Simulation summary

| compound | symmetry | system | functional | remark | result |
|---|---|---|---|---|---|
| Pb2P2Te5 | P-3m1 | - | sX-LDA | doubtful: the gap is so narrow that the bands may be inverted | m_h* (harmonic average over directions) 0.122 m₀ |
| HfWTi2Si4 | Pm, #6 | - | DFT-PBEsol | - | average DOS within approximately ±0.2 eV of the Fermi level 0.516 states/eV per atom; arithmetic mean of the Voigt and Reuss shear moduli 99.74 GPa; polycrystalline Young's modulus (Hill) 251.6 GPa; VRH Poisson's ratio 0.262; longitudinal wave speed c_L in a polycrystal 6.212 km/s; S-wave velocity of the polycrystalline material 3.530 km/s |
| ScRu2P2 | I4/mmm, #139 | - | DFT-r2SCAN | without LO-TO splitting | highest Γ-point phonon frequency 504 cm^-1 |
| Ru4Al3Ge | P4/mmm | on the lattice of Fe4Al3Ge | PBEsol+DMFT | - | largest screened d-shell local moment in the paramagnetic phase 0.104 Bohr magnetons; max. d-shell μ_inst 1.364 Bohr magnetons; quasiparticle mass renormalisation 1.133 |
| BeCd3Se2Te2 | Cmm2, #35 | - | DFT-PBEsol | - | V/N 27.8 A^3/atom |
| In3Al2P3Sb2 | R3m, #160 | - | DFT-HSE06 | - | calculated lowest direct bandgap 0.190 eV |
| RbNaMgO2 | C2/c, #15 | external pressure of 5 GPa | DFT-r2SCAN | - | a-axis length 6.570 Å; unit cell dimension b 9.834 Å; cell length c 5.388 Å; density ρ 3.724 g/cm³; average nearest-neighbor distance ⟨d_NN⟩ 2.184 Å; shortest Mg nearest-neighbour distance 1.947 Å |
| MgCdZnTeSe2 | C2, #5 | - | PET-MAD-S 1.6 (machine-learned potential) | - | arithmetic mean of the Voigt and Reuss shear moduli 18.84 GPa; polycrystalline Young's modulus (Hill) 49.85 GPa; maximum zone-centre vibrational frequency of the computational cell 302.2 cm^-1; mixing energy relative to MgCdZnSe3 and MgCdZnTe3 in the Imm2 structure 9.313 meV atom⁻¹; VRH Poisson's ratio 0.323; longitudinal wave speed c_L in a polycrystal 3.857 km/s |
| MgPt2Si2 | C2/m, #12 | - | PET-OMAD-S (machine-learned potential) | - | arithmetic mean of the Voigt and Reuss shear moduli 47.69 GPa; polycrystalline Young's modulus (Hill) 128.1 GPa; VRH Poisson's ratio 0.343; longitudinal wave speed c_L in a polycrystal 4.563 km/s; S-wave velocity of the polycrystalline material 2.233 km/s; Debye temperature derived from elastic moduli 294.2 K |
| Li2CdGeS2Se2 | C2 | - | PET-OMAD-S (machine-learned potential) | - | lowest zone-center optical phonon frequency (negative if imaginary) 60.74 cm^-1 |
| Ta3C2Si | P6_3/mmc, #194 | - | DFT-PBEsol | - | phonon-limited basal-plane resistivity at 300 K 40.71 μΩ·cm; ρ_ph(300 K) along c 33.88 μΩ·cm; λ 0.772; electronic MFP λ_e (T = 300 K) 3.380 nm |
| Au3As | Pm-3m, #221 | - | DFT-HSE06 | - | calculated VBM–CBM gap 1.24 eV |